Computed values

[DFT-HSE06] TiSiO4 (titanium orthosilicate) [P6_3mc], neutral copper interstitial, 36-atom supercell (remark: doubtful): calculated max. energy gap near E_F = 1.929 eV
[DFT-r2SCAN] CdSnPSb [P1], gallium incorporated on the tin sublattice, sublattice concentration 1/10: calculated max. energy gap near E_F = 0.313 eV, calculated HOMO-LUMO gap = 0.000 eV